Computed values

r²SCAN+rVV10 gives HBr-adsorbed a-InGaZnO4 (0.9 HBr/nm², initially bare surface) (simulation cell with a 1.16 nm² cross-section parallel to the surface) (remark: from a provisional projection; one patch of a glass that a learned potential made) an average Br–Zn ICOHP of added Br bonded to 2 Zn of -1.61 eV and an average Br–Zn ICOBI of added Br atoms coordinated to 2 Zn of 0.27.
r²SCAN+rVV10 predicts that initially clean w-ZnO(10-10) after exchanging 0.7 O per nm² for 2 Br each (simulation cell with a 1.34 nm² cross-section parallel to the surface) (remark: from a provisional projection) has an average Br–Zn ICOHP of added Br bonded to 3 Zn of -1.29 eV and an average Br–Zn ICOBI of added Br atoms coordinated to 3 Zn of 0.21.